Relaxed structures from a DFT study of F on C's site at the Si core of the 90° Shockley partial in SiC (F-43m)

They can include metastable forms and reference structures, such as a clean host or a free molecule. Learned potentials proposed many of the starting structures, and made any amorphous part.

The defect in the dipole's cell (C287FSi288, charge +1), relaxed in r2SCAN:
576
Lattice="15.0888 -15.1411 0.0158 16.9147 15.1411 -0.0209 0 0 12.3218" pbc="T T T"
C 15.708 -12.923 0.018
Si 17.452 -12.274 0.027
C 12.054 -10.418 0.012
C 17.392 -10.389 0.014
Si 13.836 -9.78 0.012
Si 19.14 -9.723 0.011
C 8.445 -7.886 0.017
Si 15.609 -7.252 0.005
C 20.928 -5.374 0.003
Si 22.702 -4.782 0.02
Si 6.627 -4.694 0.015
C 22.755 -2.897 0.021
C 27.849 -2.917 0.008
C 6.607 -2.739 0.018
Si 2.891 -2.184 0.021
C 2.631 -0.298 0.046
Si 0.816 0.327 0.01
C 27.267 2.156 0.007
C 5.839 2.339 0.029
Si 29.043 2.826 -0.003
Si 12.787 2.878 -0.004
C 12.848 4.748 0.001
C 18.149 4.738 -0.002
C 23.547 4.683 0.029
Si 25.351 5.324 0.005
Si 14.617 5.371 -0.001
Si 19.949 5.36 0.004
C 9.341 7.243 -0.006
C 14.633 7.251 0.004
C 19.973 7.264 0.003
Si 11.105 7.853 0.017
Si 16.4 7.888 -0.001
Si 21.764 7.895 0.008
C 11.084 9.715 0.045
C 16.37 9.777 -0.003
C 21.753 9.815 -0.001
Si 12.83 10.355 0.005
Si 18.135 10.415 -0.005
C 18.046 12.305 -0.01
Si 14.474 12.908 -0.015
Si 10.77 0.461 0.092
Si 23.541 2.755 0.065
Si 24.525 -2.322 0.17
Si 6.103 0.504 0.211
C 25.057 -0.499 0.607
Si 8.512 0.51 1.226
C 26.591 -0.494 1.318
C 20.018 -10.335 1.547
C 11.134 -7.895 1.547
C 16.491 -7.88 1.546
C 21.776 -7.873 1.536
Si 12.934 -7.26 1.547
Si 23.547 -7.288 1.548
Si 18.26 -7.24 1.546
C 12.971 -5.357 1.542
C 18.293 -5.361 1.541
Si 9.382 -4.71 1.515
Si 14.778 -4.73 1.541
Si 20.068 -4.747 1.543
C 20.151 -2.864 1.536
C 9.437 -2.753 1.46
C 14.881 -2.838 1.538
Si 11.352 -2.157 1.515
Si 16.698 -2.201 1.533
C 22.17 -0.379 1.486
C 11.664 -0.289 1.546
C 16.926 -0.316 1.517
Si 13.448 0.332 1.534
Si 18.755 0.314 1.492
Si 30.175 0.311 1.515
C 13.622 2.217 1.532
C 18.953 2.203 1.524
C 8.431 2.362 1.495
Si 15.409 2.849 1.533
Si 20.79 2.806 1.531
Si 10.182 2.946 1.532
C 15.486 4.736 1.538
C 20.843 4.713 1.541
C 26.243 4.663 1.54
C 10.214 4.795 1.536
Si 6.691 5.414 1.512
Si 11.983 5.38 1.542
Si 17.269 5.37 1.538
C 17.291 7.262 1.54
Si 13.748 7.873 1.546
Si 19.073 7.895 1.541
C 13.717 9.75 1.548
C 19.05 9.793 1.538
Si 15.466 10.396 1.537
Si 20.829 10.44 1.541
C 15.377 12.282 1.526
Si 17.115 12.933 1.528
C 16.892 14.824 1.524
C 13.051 -12.936 1.551
Si 14.81 -12.294 1.558
C 14.737 -10.405 1.552
Si 11.132 -9.813 1.554
Si 16.502 -9.765 1.554
Si 7.546 -7.242 1.561
C 23.544 -5.442 1.556
C 7.559 -5.3 1.552
Si 25.294 -4.836 1.623
C 3.846 -2.803 1.56
Si 21.926 -2.269 1.551
Si 26.968 -2.329 1.555
Si 5.623 -2.113 1.591
Si 3.453 0.355 1.595
C 3.247 2.242 1.554
Si 26.267 2.723 1.553
Si 4.952 2.951 1.555
Si 22.652 5.327 1.567
C 11.988 7.243 1.554
C 22.668 7.255 1.55
C 25.266 -2.994 1.714
C 5.276 -0.24 1.676
C 24.381 2.108 1.656
Si 23.919 0.233 1.868
C 9.045 -0.274 2.912
Si 8.584 -2.103 3.027
C 29.28 -0.337 3.015
Si 21.338 0.271 3.015
Si 27.402 0.263 2.965
Si 7.559 2.976 3.037
C 15.706 -12.923 3.1
Si 17.45 -12.276 3.109
C 12.051 -10.427 3.091
C 17.389 -10.393 3.096
Si 13.833 -9.784 3.09
Si 19.139 -9.739 3.095
C 8.444 -7.887 3.097
C 13.825 -7.889 3.085
C 19.128 -7.873 3.088
Si 15.609 -7.254 3.085
Si 20.894 -7.265 3.081
Si 10.241 -7.247 3.085
C 15.648 -5.364 3.08
C 20.905 -5.41 3.083
C 10.267 -5.314 3.072
Si 22.672 -4.841 3.09
Si 12.091 -4.709 3.079
Si 17.434 -4.729 3.08
Si 6.652 -4.639 3.1
C 22.678 -3.016 3.087
C 27.852 -2.903 3.103
C 12.168 -2.808 3.081
C 17.536 -2.843 3.074
C 6.65 -2.663 3.099
Si 2.869 -2.191 3.097
Si 14.027 -2.193 3.078
Si 19.327 -2.219 3.073
C 2.605 -0.302 3.112
C 14.266 -0.308 3.082
C 19.542 -0.331 3.05
Si 0.81 0.326 3.085
Si 16.088 0.326 3.069
Si 10.819 0.355 3.072
C 10.999 2.239 3.059
C 16.272 2.213 3.068
C 21.654 2.159 3.094
C 27.242 2.161 3.067
C 5.804 2.374 3.09
Si 18.078 2.843 3.067
Si 29.031 2.815 3.064
Si 12.777 2.855 3.072
C 12.84 4.735 3.08
C 18.154 4.737 3.075
C 23.544 4.682 3.129
C 7.57 4.821 3.051
Si 25.351 5.322 3.088
Si 9.338 5.407 3.072
Si 14.613 5.364 3.079
Si 19.953 5.359 3.081
C 14.628 7.245 3.083
C 9.338 7.257 3.08
C 19.977 7.267 3.08
Si 11.108 7.85 3.1
Si 16.396 7.884 3.08
Si 21.771 7.905 3.087
C 11.093 9.701 3.128
C 16.364 9.771 3.077
C 21.767 9.832 3.079
Si 12.83 10.359 3.094
Si 18.127 10.408 3.076
C 18.031 12.297 3.068
Si 14.468 12.917 3.058
Si 23.53 2.756 3.185
Si 24.359 -2.346 3.266
Si 5.975 0.524 3.255
C 23.844 -0.512 3.731
Si 8.073 0.518 4.261
C 22.303 -0.499 4.402
C 13.034 -12.941 4.628
Si 14.801 -12.299 4.636
C 14.731 -10.409 4.633
C 20.021 -10.35 4.642
Si 11.15 -9.789 4.631
Si 16.498 -9.768 4.634
C 11.144 -7.882 4.621
C 16.487 -7.882 4.628
C 21.775 -7.87 4.624
Si 12.939 -7.253 4.622
Si 23.546 -7.278 4.636
Si 7.544 -7.237 4.638
Si 18.256 -7.243 4.626
C 12.977 -5.355 4.613
C 18.287 -5.367 4.622
C 23.546 -5.425 4.643
C 7.553 -5.302 4.633
Si 20.062 -4.76 4.621
Si 9.368 -4.672 4.619
Si 14.78 -4.729 4.617
C 20.137 -2.888 4.617
C 3.808 -2.829 4.63
C 14.887 -2.839 4.611
C 9.405 -2.741 4.604
Si 21.908 -2.325 4.609
Si 26.963 -2.272 4.633
Si 11.299 -2.156 4.634
Si 16.699 -2.2 4.612
Si 5.57 -2.14 4.641
C 26.736 -0.381 4.551
C 16.927 -0.314 4.606
Si 13.43 0.341 4.626
Si 18.735 0.319 4.594
Si 30.149 0.308 4.578
C 3.243 2.236 4.637
C 13.629 2.222 4.611
C 18.941 2.208 4.611
C 8.425 2.325 4.558
Si 15.417 2.849 4.61
Si 20.77 2.821 4.618
Si 26.338 2.803 4.639
Si 4.962 2.926 4.64
Si 10.185 2.909 4.596
C 15.489 4.736 4.617
C 20.836 4.722 4.626
C 26.279 4.708 4.623
C 10.209 4.771 4.607
Si 22.645 5.339 4.649
Si 6.69 5.415 4.601
Si 11.98 5.374 4.623
Si 17.271 5.367 4.617
C 11.986 7.237 4.636
C 17.289 7.257 4.619
C 22.664 7.259 4.631
Si 13.748 7.869 4.625
Si 19.069 7.887 4.621
C 13.719 9.742 4.627
C 19.039 9.782 4.616
Si 15.465 10.397 4.617
Si 20.815 10.422 4.618
C 15.373 12.286 4.605
Si 17.111 12.933 4.608
C 16.882 14.825 4.597
Si 25.303 -4.824 4.682
C 25.281 -2.973 4.739
C 5.144 -0.279 4.713
C 11.571 -0.271 4.657
Si 3.401 0.342 4.667
C 24.555 2.141 4.742
Si 24.989 0.258 4.955
C 7.801 -0.295 5.948
Si 21.509 0.262 6.045
C 10.28 -5.341 6.138
C 12.201 -2.828 6.14
Si 14.039 -2.196 6.149
Si 19.337 -2.215 6.148
Si 8.319 -2.149 6.08
C 14.292 -0.313 6.143
C 19.627 -0.333 6.097
C 29.364 -0.34 6.136
Si 16.09 0.327 6.14
Si 27.568 0.262 6.087
C 21.685 2.16 6.136
C 11.072 2.353 6.144
Si 7.576 2.943 6.107
C 7.573 4.796 6.133
Si 9.34 5.393 6.146
Si 14.475 12.908 6.148
C 15.702 -12.925 6.179
Si 17.446 -12.277 6.183
C 12.055 -10.42 6.173
C 17.389 -10.391 6.176
Si 13.835 -9.78 6.174
Si 19.139 -9.729 6.17
C 8.444 -7.885 6.177
C 13.825 -7.885 6.165
C 19.134 -7.858 6.167
Si 10.245 -7.252 6.159
Si 15.608 -7.251 6.166
Si 20.904 -7.245 6.164
C 15.647 -5.36 6.161
C 20.928 -5.375 6.166
Si 22.702 -4.782 6.182
Si 6.601 -4.699 6.173
Si 12.097 -4.721 6.151
Si 17.434 -4.726 6.16
C 22.755 -2.897 6.183
C 27.85 -2.916 6.17
C 6.525 -2.806 6.17
C 17.538 -2.838 6.155
Si 2.873 -2.193 6.181
C 2.604 -0.307 6.211
Si 0.803 0.324 6.177
Si 6.035 0.368 6.196
C 16.272 2.214 6.152
C 27.267 2.156 6.169
C 5.863 2.264 6.161
Si 18.075 2.846 6.151
Si 23.541 2.755 6.226
Si 29.042 2.825 6.159
Si 12.825 2.905 6.152
C 18.15 4.736 6.159
C 23.547 4.682 6.19
C 12.865 4.768 6.161
Si 25.35 5.326 6.166
Si 14.628 5.381 6.16
Si 19.947 5.356 6.164
C 9.339 7.245 6.157
C 14.637 7.257 6.165
C 19.966 7.255 6.163
Si 11.105 7.854 6.178
Si 16.401 7.89 6.16
Si 21.755 7.886 6.169
C 11.084 9.716 6.207
C 16.366 9.776 6.158
C 21.733 9.789 6.159
Si 12.83 10.356 6.166
Si 18.129 10.41 6.156
C 18.033 12.299 6.152
Si 24.525 -2.323 6.331
Si 10.933 0.506 6.253
C 25.057 -0.5 6.769
Si 8.843 0.504 7.233
C 26.591 -0.494 7.48
C 9.425 -2.761 7.58
C 22.169 -0.378 7.647
C 8.445 2.308 7.626
C 13.053 -12.937 7.714
Si 14.812 -12.295 7.72
C 14.737 -10.406 7.715
C 20.023 -10.354 7.698
Si 11.132 -9.813 7.712
Si 16.502 -9.766 7.715
C 11.135 -7.899 7.701
C 16.49 -7.88 7.707
C 21.775 -7.878 7.701
Si 12.933 -7.26 7.704
Si 23.547 -7.29 7.71
Si 7.546 -7.238 7.719
Si 18.259 -7.24 7.706
C 12.973 -5.357 7.696
C 18.292 -5.361 7.702
C 23.544 -5.443 7.719
C 7.556 -5.303 7.706
Si 9.376 -4.684 7.652
Si 14.777 -4.728 7.699
Si 20.067 -4.746 7.704
C 20.149 -2.863 7.697
C 3.831 -2.811 7.723
C 14.882 -2.835 7.696
Si 21.925 -2.269 7.712
Si 26.968 -2.33 7.717
Si 11.35 -2.158 7.662
Si 16.698 -2.199 7.692
Si 5.611 -2.145 7.732
C 11.767 -0.301 7.71
C 16.928 -0.313 7.68
Si 3.467 0.35 7.734
Si 13.506 0.33 7.699
Si 18.756 0.316 7.655
Si 30.179 0.311 7.684
C 3.251 2.235 7.704
C 13.643 2.221 7.693
C 18.954 2.203 7.686
Si 26.267 2.723 7.715
Si 20.79 2.806 7.693
Si 4.964 2.922 7.684
Si 10.199 2.949 7.678
Si 15.422 2.853 7.696
C 15.492 4.739 7.7
C 20.843 4.712 7.703
C 26.243 4.663 7.701
C 10.216 4.795 7.696
Si 22.651 5.327 7.729
Si 6.69 5.41 7.67
Si 11.988 5.383 7.7
Si 17.273 5.371 7.699
C 11.989 7.244 7.715
C 17.291 7.262 7.701
C 22.668 7.253 7.711
Si 13.749 7.875 7.706
Si 19.072 7.893 7.702
C 13.718 9.751 7.71
C 19.045 9.79 7.699
Si 15.467 10.397 7.699
Si 20.824 10.432 7.698
C 15.379 12.283 7.69
Si 17.118 12.933 7.694
C 16.901 14.824 7.7
Si 25.294 -4.837 7.785
C 5.311 -0.257 7.783
C 24.381 2.108 7.818
C 25.266 -2.995 7.876
Si 23.918 0.233 8.029
C 9.146 -0.307 8.908
Si 8.621 -2.137 9.138
Si 27.402 0.263 9.127
Si 19.143 -9.745 9.247
C 13.824 -7.888 9.245
C 19.129 -7.876 9.244
Si 10.244 -7.255 9.235
Si 15.608 -7.253 9.245
Si 20.893 -7.265 9.241
C 15.647 -5.363 9.24
C 20.904 -5.41 9.244
C 10.274 -5.334 9.207
Si 12.094 -4.716 9.232
Si 17.432 -4.728 9.24
Si 6.66 -4.64 9.249
C 22.677 -3.016 9.248
C 12.178 -2.814 9.233
C 17.535 -2.842 9.235
C 6.668 -2.664 9.25
Si 14.033 -2.192 9.237
Si 19.326 -2.218 9.234
C 19.541 -0.33 9.214
C 29.281 -0.337 9.179
Si 10.885 0.34 9.206
Si 16.097 0.327 9.24
Si 21.337 0.271 9.177
C 11.006 2.231 9.212
C 16.275 2.214 9.236
C 27.242 2.162 9.228
C 5.798 2.378 9.243
Si 18.08 2.844 9.232
Si 29.032 2.816 9.226
Si 12.784 2.855 9.228
Si 7.553 2.962 9.166
C 12.841 4.734 9.239
C 18.155 4.739 9.238
C 7.578 4.803 9.209
Si 25.351 5.321 9.248
Si 9.343 5.401 9.232
Si 14.616 5.365 9.239
Si 19.954 5.361 9.243
C 14.63 7.246 9.244
C 9.338 7.252 9.242
C 19.979 7.269 9.241
Si 16.398 7.886 9.241
Si 21.773 7.906 9.246
C 16.368 9.775 9.24
C 21.772 9.835 9.238
Si 18.133 10.413 9.238
C 18.044 12.305 9.235
Si 14.469 12.917 9.221
C 15.717 -12.924 9.262
Si 17.462 -12.28 9.266
C 12.051 -10.426 9.251
C 17.393 -10.397 9.255
Si 13.833 -9.784 9.251
C 8.444 -7.889 9.256
Si 22.671 -4.841 9.251
C 27.852 -2.903 9.265
Si 2.889 -2.188 9.264
C 2.669 -0.295 9.29
C 14.284 -0.307 9.262
Si 0.841 0.328 9.255
Si 5.973 0.532 9.346
C 21.653 2.159 9.256
Si 23.529 2.756 9.347
C 23.543 4.681 9.29
Si 11.108 7.847 9.261
C 11.093 9.699 9.29
Si 12.83 10.358 9.255
Si 24.358 -2.346 9.428
C 23.843 -0.512 9.892
Si 8.105 0.555 10.066
C 22.302 -0.499 10.563
C 9.461 -2.813 10.73
C 26.734 -0.381 10.711
Si 30.155 0.309 10.737
C 8.412 2.255 10.719
C 13.039 -12.939 10.788
Si 14.807 -12.298 10.797
C 14.733 -10.408 10.794
C 20.024 -10.339 10.798
Si 11.15 -9.79 10.791
Si 16.5 -9.769 10.793
C 11.143 -7.883 10.781
C 16.488 -7.883 10.787
C 21.778 -7.871 10.781
Si 12.938 -7.254 10.783
Si 23.548 -7.278 10.797
Si 7.546 -7.243 10.797
Si 18.256 -7.245 10.784
C 12.975 -5.356 10.775
C 18.287 -5.368 10.782
C 23.546 -5.425 10.804
C 7.563 -5.303 10.791
Si 20.061 -4.76 10.781
Si 25.303 -4.825 10.843
Si 9.398 -4.729 10.754
Si 14.78 -4.729 10.779
C 20.136 -2.887 10.778
C 3.853 -2.801 10.797
C 14.886 -2.84 10.775
Si 21.908 -2.325 10.77
Si 26.962 -2.272 10.794
Si 11.327 -2.176 10.786
Si 16.699 -2.201 10.776
Si 5.63 -2.109 10.802
C 11.537 -0.285 10.83
C 16.928 -0.315 10.777
Si 13.415 0.337 10.798
Si 18.736 0.319 10.76
C 3.257 2.241 10.802
C 13.614 2.217 10.778
C 18.941 2.208 10.775
Si 15.41 2.847 10.775
Si 20.77 2.821 10.781
Si 26.338 2.803 10.8
Si 4.962 2.944 10.801
Si 10.179 2.883 10.754
C 15.486 4.735 10.779
C 20.836 4.724 10.787
C 26.278 4.708 10.784
C 10.202 4.751 10.766
Si 22.645 5.339 10.81
Si 6.694 5.415 10.758
Si 11.976 5.363 10.782
Si 17.271 5.369 10.778
C 11.984 7.229 10.797
C 17.293 7.261 10.78
C 22.666 7.262 10.792
Si 13.746 7.865 10.786
Si 19.075 7.895 10.781
C 13.72 9.74 10.788
C 19.054 9.795 10.778
Si 15.466 10.397 10.778
Si 20.834 10.441 10.776
C 15.378 12.288 10.767
Si 17.118 12.935 10.77
C 16.896 14.826 10.756
C 25.28 -2.973 10.9
C 5.31 -0.228 10.939
Si 3.481 0.358 10.857
C 24.555 2.141 10.903
Si 24.988 0.258 11.115
F 8.074 -0.696 11.232
Si 8.461 -2.391 12.233
Si 21.511 0.262 12.207
Si 27.568 0.262 12.245
C 13.824 -7.884 12.327
C 19.134 -7.855 12.326
Si 10.248 -7.261 12.325
Si 20.905 -7.244 12.322
C 15.646 -5.362 12.322
C 10.283 -5.348 12.308
Si 12.102 -4.726 12.317
Si 17.434 -4.728 12.321
C 12.201 -2.83 12.312
C 17.539 -2.84 12.317
Si 14.039 -2.2 12.315
Si 19.338 -2.216 12.31
C 14.268 -0.315 12.316
C 19.629 -0.334 12.259
C 29.363 -0.34 12.291
Si 16.078 0.325 12.307
C 16.264 2.213 12.315
C 21.686 2.16 12.297
C 11.016 2.304 12.315
Si 18.072 2.846 12.313
Si 7.572 2.949 12.282
C 7.579 4.799 12.284
Si 9.344 5.391 12.307
